Computed values

r2SCAN meta-GGA predicts that Ni_Pt (8-fold site) in Pt2AuZn7 intermetallic [P3m1, trigonal] (1 in 6) has an energy of substitution of 1.5 eV.
HSE06 hybrid DFT gives In_Cu (site 1 of 2) in tetragonal Cu3AsS4 (1 in 12) (remark: doubtful: the run may have ended in a false, metastable or unconverged electronic or spin state) an energy of substitution of 1.0 eV.